First-principles data

Q: What does DFT (r2SCAN) give for O vacancy near the amorphous SiO2/amorphous InGaZnO4 interface (model 2) (layer: amorphous SiO2, distance from interface 1: 0.4 Å, bonded atoms: 2 In + 1 Si) (remark: one site in one model; shallow levels aren't counted; includes a wider rearrangement of the stack)?
A: The stable charge with the Fermi level at the VBM of amorphous InGaZnO4 is 2 e and the stable charge with the Fermi level at the CBM of amorphous InGaZnO4 is 0.00 e.

Task: estimate the DFT (r2SCAN) result for substitutional nitrogen (N_O) near the interface in an amorphous Al2O3-on-InGaZnO4 stack, both layers amorphous (2.7 Å deep in a-InGaZnO4, measured from interface 2) (remark: one site in one model; shallow levels aren't counted; includes a wider rearrangement of the stack).
Answer: stable charge with the Fermi level at the VBM of amorphous InGaZnO4 3 e and stable charge with the Fermi level at the CBM of amorphous InGaZnO4 -1 e